V_N–Zn_Ga in hexagonal GaN (charge +1, spin 1/2, about Cs symmetry, nucleus: Ga with 4 N at 1.93 to 2.00 Å, 5.28 Å from the atom with the most spin, mean of 2 alike) was studied in DD-PBE0 on HSE06 geometries (remark: this charge is never the stable one; rough, as it's sensitive to the k-mesh; the isotropic part lacks core polarization), where its ⁶⁹Ga isotropic hyperfine coupling equals 20.5 MHz and its ⁶⁹Ga anisotropic hyperfine parameter b (A∥ = a + 2b) equals 1.70 MHz.